At the GGA-PBEsol level, a 2D sheet of Ga6TeSe3S2 shows an in-plane ⟨Y_2D⟩ of 72.00 N/m.

According to HSE, CuAu-ordered GaSb0.5As0.5 (space group P-4m2) has a theoretical E_g of 0.68 eV. Measurements on GaSb0.5As0.5 (alloy, F-43m) find a band gap of 0.81 eV.